Calculations on a nearest-neighbor Ag<sub>Zn</sub>–In<sub>Zn</sub> pair in wurtzite ZnO (ground-state configuration in each charge state) with HSE06 (remark: its two charges lie on unlike sites or axes; not checked against measurements) yield a donor level (0/+1) above E<sub>v</sub> of 0.77 eV, a ∂(ε(+1/0) − E<sub>VBM</sub>)/∂P of 1 meV/GPa and a shift per unit pressure of the (+1/0) trap depth measured from the conduction band edge, E<sub>C</sub> − E<sub>T</sub> of 15 meV/GPa. Calculations on an H atom (neighbours In at 1.91 Å (which has 5 O), In at 1.95 Å (5 O); nearest O at 2.56 and 2.57 Å) at an O vacancy holding two H (charge 0; as two H on metals; the missing O was bonded to 4 In; nearest metals In at 2.2 Å, In at 2.2 Å, In at 2.3 Å, In at 2.4 Å and Ga at 3.7 Å) in amorphous In-Ga mixed oxide with a molar In-to-Ga ratio of 2:1 with LAK on r2SCAN geometries (remark: such values missed their lab check, which had only other elements; a learned potential made the glass) yield a ²H quadrupolar coupling constant (C_Q) of 0.039 MHz and an electric field gradient asymmetry parameter of 0.84. Calculations on the reaction Si-O + H2S → Si-SH + H-O of one molecule with one Si-O bond in amorphous Si<sub>28</sub>B<sub>6</sub>P<sub>4</sub>O<sub>75</sub> (BPSG, 3 B : 2 P : 14 Si) (single reaction site chosen for low E<sub>product</sub>, 1.6 Å bond, first shell of attacked Si: 4 O, of leaving O: 1 B and 1 Si, θ(Si–O–B) = 140°) with transition-state theory on r2SCAN+rVV10 (remark: not checked against measurements; the glass is a bond-switching model; may be several orders of magnitude too high; no tunnelling or back reaction) yield a log10(k/s⁻¹) at 25 °C, with the molecule already next to the bond of -27.9 and a log10 of the reaction rate per bond in s⁻¹ at 25 °C, in equilibrium with the gas at 1 bar of -29.7. With a mean-field microkinetic model on rev-vdW-DF2 (worse than guessing on published processes), we obtain for ABC-type thermal ALD of Ir on Ir(100) (A = Ir(CH<sub>2</sub>CHCH<sub>2</sub>)<sub>3</sub>, B = O<sub>3</sub>, C = H<sub>2</sub>) (doses: 10 Pa for 2 s then 100 Pa for 10 s then 100 Pa for 10 s, with 5 s purges) (remark: this model missed its lab check; the model has no sink for the precursor's carbon, so any that stays limits growth; the precursor may go on decomposing, so the real window may end far lower; the film may be impure; near this end, the cycles swing, perhaps falsely, and their mean is taken) a minimum ALD-window substrate temperature (50–400 °C scanned) of 100 °C. With r2SCAN+rVV10, we obtain for a parallel bilayer of Bi2SeTe2 sliding from AbCaB CaBcA to AbCaB AbCaB stacking (sites labeled bottom to top, uppercase for anions and lowercase for cations) a cell parameter a (kept at the isolated-layer value) of 4.285 Å. With transition-state theory on rev-vdW-DF2, we obtain for a single O atom adsorbed on clean RuO<sub>2</sub>(110) (remark: the same calculation in r2SCAN+rVV10 missed its lab check on barriers) a hopping rate per path in the easiest direction at 25 °C of 2.9e-07 s⁻¹, a hopping rate per path in the easiest direction at 100 °C of 0.0021 s⁻¹, a hopping rate per path in the easiest direction at 250 °C of 53 s⁻¹ and a hopping rate per path in the easiest direction at 400 °C of 15000 s⁻¹. With ωB97M-V/C-PCM//B3LYP-D4, we obtain for the reaction in water with reactants H<sub>3</sub>PO<sub>4</sub> and Ge(OH)(OGeH<sub>3</sub>)<sub>3</sub> and products P(O)(OH)<sub>2</sub>(OGe(OH)(OGeH<sub>3</sub>)<sub>2</sub>) and GeH<sub>3</sub>(OH) (non-ionized species at 1 mol·L⁻¹ in pure water, solvent not modeled explicitly) (remark: checked against only a few measurements) a change in Gibbs energy on reaction at 25 °C of 8.2 kJ/mol. Calculations on the reaction cyclo[C(CHCH2)CHCHCHCH]* → cyclo[C(CHCH)CHCHCHCH]* + H* on Ni/Si-terminated NiSi(010) (axes b < a < c) with r2SCAN+rVV10//rev-vdW-DF2 (remark: not checked against measurements) yield a reaction energy at infinite separation of the adsorbed species of 0.39 eV. With HSE06+rVV10 on r2SCAN+rVV10 geometries, we obtain for one Ir atom on free-standing graphene with a six-atom hole (one ring) whose 6 rim atoms are replaced by O (remark: the same calculation in r2SCAN+rVV10 missed its lab check) an energy at the penetration transition state, referenced to the free atom of -0.11 eV. With rev-vdW-DF2, we obtain for the band of the O-H stretch of hydrogen-bonded OH bonded to Si (2 modes per cell) at the reacting site before the step O-H* + O-MoOCl3* → (O)2MoOCl2* + HCl (earlier: MoOCl4 binds at O-H and loses Cl as HCl) on amorphous SiO2 with 4.1 OH per nm² (1.5 nm² cell) (remark: such values missed their lab check in r2SCAN+rVV10; one small patch, and a learned potential made the glass) a harmonic band position averaged over modes with intensities as weights of 3453 cm-1. With HSE06, we obtain for a nearest-neighbor Al<sub>Ga</sub>–Mg<sub>Ga</sub> pair in monoclinic Ga<sub>2</sub>O<sub>3</sub> (charge +1, spin 1, on the Ga site with 6 O at a mean 2.00 Å and the Ga site with 6 O at a mean 2.00 Å, about C1 symmetry, nucleus: O with 2 Ga at 1.86 to 1.87 Å and 1 Al at 1.88 Å, 5.12 Å from the atom with the most spin) a l = 1 component of the spin population in the atom's PAW sphere of 0.049 electrons. With LDA on PBEsol geometries, we obtain for randomly placed Br atoms on Ta sites in Ta [Im-3m] (3.0 per 100 lattice sites) a density of states at the Fermi level of 1.2 states/(eV atom). Calculations on Ru(PhEt)(chd) adsorbed on Ru(10-15) precovered with 5.9 NH per nm² (1.69 nm² cell, PhEt: ethylbenzene, chd: 1,3-cyclohexadiene) with rev-vdW-DF2 (remark: this method missed its lab check on clean surfaces; a bond is so stretched that an adsorbate may be little more than its pieces; the layer rearranges into a higher form than its reference, and a lower one may exist; an adsorbate's ring lies on the surface, and has nearly left its metal; it may split as it lands; the search may have missed a lower arrangement of the layer) yield an E<sub>ad</sub> (negative = bound) of -2.92 eV. Calculations on the reaction N-H* + AlH3(NMe3) → N-AlH2(NMe3)* + H2 (first ligand exchange) on (10-10) surface of AlN with one NH<sub>2</sub> group on each outermost aluminum atom and one hydrogen atom on each outermost nitrogen atom (in-plane supercell area of 0.93 nm²) with r2SCAN+rVV10 (remark: not checked against measurements; other bonds change too) yield an E<sub>rxn</sub> (non-interacting reactants to non-interacting products) of -1.79 eV, a reaction energy from isolated reactants to adsorbed products (before desorption) of -1.84 eV and an energy cost of releasing the product molecule from the surface into the gas phase of 0.06 eV. Calculations on the C<sub>O</sub> defect in alpha-Al<sub>2</sub>O<sub>3</sub> [R-3c, #167] (total spin moment of 1 μB in the -1 charge state and 0 μB in the -2 charge state, with a metastable structure in the -1 charge state) with DD-r2SCAN yield a double acceptor level (−2/−1) above E<sub>v</sub> of 5.41 eV and a double acceptor level (−2/−1) below E<sub>c</sub> of 4.74 eV. Calculations on a nearest-neighbor Lu<sub>Hf</sub>–Ta<sub>Hf</sub> pair in baddeleyite-type HfO<sub>2</sub> (ground-state configuration in each charge state) with r²SCAN (remark: the supercell may bias an open shell's anisotropy; not checked against measurements) yield a strain derivative of the defect formation energy, dE_f/dε, for biaxial tension in the (001) plane, q = -1, E<sub>F</sub> at the VBM of -74 meV/% and a linear coefficient of E<sub>f</sub>(ε) for uniaxial stress in the [100] direction, ε > 0 in tension, charge state -1, ε<sub>F</sub> at the VBM of -64 meV/%. With transition-state theory on r2SCAN+rVV10, we obtain for the etch step (*Ge)GeH2F + H2O(g) → *GeH + GeH2F(OH)(g) (H2O breaking the last Ge-Ge back bond) on H-Ge(111) surface with each top Ge atom singly terminated (simulation cell of 1.25 nm²) (remark: this method missed its lab check on barriers) a log₁₀ of the barrier-crossing rate (s⁻¹ per free site) from the gas phase at 25 °C and 1 Torr of -18.6, a log₁₀ of the barrier-crossing rate (s⁻¹ per free site) from the gas phase at 250 °C and 1 Torr of -9.7, a log₁₀ of the barrier-crossing rate (s⁻¹ per free site) from the gas phase at 600 °C and 1 Torr of -4.9, a log10 of the forward rate constant (s⁻¹) at 25 °C, starting from the adsorbed reactant of -13.3, a log10 of the forward rate constant (s⁻¹) at 250 °C, starting from the adsorbed reactant of -2.4 and a log10 of the forward rate constant (s⁻¹) at 600 °C, starting from the adsorbed reactant of 3.4. With LAK on r2SCAN geometries, we obtain for an O atom (bonded to 2 Ga and 1 Zn; 2.88 Å from the defect) at an O vacancy holding one H (charge -1; as H on metal; the missing O was bonded to 1 In, 1 Ga and 2 Zn; nearest metals Zn at 1.6 Å, Zn at 1.8 Å, Ga at 2.2 Å, In at 2.3 Å and Zn at 2.6 Å) in amorphous In-Ga-Zn oxide (In:Ga:Zn = 1:3:6) (remark: such values missed their lab check; a learned potential made the glass; it may ionize in a larger cell; metals trap two of the electrons, and in HSE06 such forms are almost never as stable as charge +1) a ¹⁷O quadrupolar coupling constant C_Q of 4.48 MHz. Calculations on interstitial Ru in MgZnSe2 [P-4m2] (an ordered alloy) with r2SCAN+rVV10 (remark: the spin is unsure; a lower state may be missing) yield a Ru local moment for q = -1 (PAW sphere) of 0.89 μ_B. With rev-vdW-DF2, we obtain for Ru(dmbd)(CO)3 adsorbed on Al-terminated RuAl(100) precovered with 22.3 Ru per nm² (1.61 nm² cell, dmbd: 2,3-dimethylbutadiene) (remark: an adsorbed state may be short-lived; it may split as it lands; the search may have missed a lower arrangement of the layer) a shortest bond from adsorbate Ru to surface Ru of 2.75 Å, a shortest adsorbate-to-substrate C–Ru bond distance of 2.00 Å, a shortest adsorbate-to-substrate H–Ru bond distance of 1.98 Å, a shortest adsorbate-to-substrate O–Ru bond distance of 2.28 Å, a longest C–C bond in the adsorbed species of 1.52 Å and a length of the C–H bond in the adsorbed state of 1.15 Å. Calculations on an ordered monolayer of the alcohol C18H38O (R-OH → RO* + H*, R = octadecyl, H* on a surface anion) on bare tetragonal SrTiO3(001), TiO2-ended (3.3 molecules per nm², 1 per cell) with rev-vdW-DF2 (remark: this kind of calculation missed its lab check; such tilts were far too large) yield a tail-group tilt (from surface normal) of 54 degrees. With r²SCAN, we obtain for a vanadium-on-La substitution in A-La<sub>2</sub>O<sub>3</sub> (total spin moment of 3 μB in the -1 charge state and 4 μB in the -2 charge state, with a metastable structure in the -1 charge state) (remark: it has rearranged away from the named sites; this method missed its lab check) a double acceptor level (−2/−1) above E<sub>v</sub> of 3.91 eV and a double acceptor level (−2/−1) below E<sub>c</sub> of 0.32 eV. With r2SCAN+rVV10, we obtain for Sr-doped polar orthorhombic HfO<sub>2</sub> (Pca2₁) with Sr on 6.25% of cation sites and charge-compensating vacancies on 3.12% of O sites (lattice-matched to the polar phase's (001) plane under 0% biaxial strain, own minimum-energy orientation, cation disorder from a single Hf<sub>30</sub>Sr<sub>2</sub>O<sub>62</sub> SQS) an average AIM (Bader) charge of Sr of 1.59 e, an average AIM (Bader) charge of Hf of 2.72 e and an average AIM (Bader) charge of O of -1.37 e. With r2SCAN+rVV10, we obtain for a surface Mo atom (bonded to 10 Mo, and to 2 F of the adsorbate; level with the adsorbate-free surface's top heavy atom; one of 2 alike) beside reacted SF4 (split into S (on Mo) and 4 × F (on Mo)) on clean Mo(110) (θ = 0.89 nm⁻²) (remark: other products may be lower) a minimum Mo–Mo bond length of 2.61 Å, a maximum Mo–Mo bond length of 3.24 Å, a distance from Mo to the nearest F atom of the adsorbate of 2.28 Å and a longest Mo–F bond length to the adsorbate of 2.29 Å.